Computed values

Formula, System, Method, Remark, Result
amorphous silicon oxycarbide with 9% C and no H (modelled as Si42C10O64), "reaction Si-O + H2 → Si-H + H-O of one molecule with one Si-O bond, at one 1.63 Å bond picked as typical, with the attacked Si bonded to 4 O, and the leaving O to 2 Si at an angle of 134° to the bond", transition-state theory on r²SCAN+rVV10, not checked against measurements; the glass is a bond-switching model; no tunnelling or back reaction, "common logarithm of the preexponential factor A in s⁻¹ (T = 900 °C, zero-point contribution included) 12.3"
MoO2Cl2* + H* -> MoO2Cl* + HCl* step on the Si-terminated Mo5Si3(110) slab, -, harmonic transition-state theory on RPBE//rev-vdW-DF2, -, "log10 of the forward rate coefficient in s⁻¹ per surface site at 200 °C, for unit coverages of the reactants 2.3; log10 of the forward rate coefficient in s⁻¹ per surface site at 300 °C, for unit coverages of the reactants 4.6; log10 of the forward rate coefficient in s⁻¹ per surface site at 400 °C, for unit coverages of the reactants 6.2; log10 of the site-normalized backward rate constant in s⁻¹ at unit coverages, 300 °C 8.8"
vapor-phase elimination of atomic F from PF5 to give PF4, -, r²SCAN-D4//ωB97X-D3(BJ), not checked against measurements, bond dissociation energy at 0 K 5.41 eV
acid–base equilibrium [Co(NH3)2(H2O)4]²⁺ ⇌ H⁺ + [Co(NH3)2(OH)(H2O)3]⁺ in aqueous medium, -, PBE0-D3(BJ)/SMD//B3LYP-D4 with 12 explicit outer waters, the same calculation in ωB97M-V/SMD missed its lab check; the method's mean absolute error on like measurements is 2.2 log units, negative base-10 logarithm of the acid dissociation constant at 25 °C 7.8